First-principles data

tetragonal Ca₃Ti₂O₇ (space group I4/mmm, no. 139)
functional: r2SCAN+rVV10
net magnetic moment: 0.0 μB/atom

ZrCoSi (space group Imm2)
functional: DFT (r2SCAN)
net magnetic moment: 0.0 μB/atom

tetragonal NdPtAl₃ (space group I4mm, no. 107)
functional: DFT (r2SCAN)
remark: 4f moments left out
net magnetic moment: 0.0 μB/atom

rhombohedral Zr₂PTe₂ (space group R3̄m, no. 166)
functional: r2SCAN+D4
net magnetic moment: 0.0 μB/atom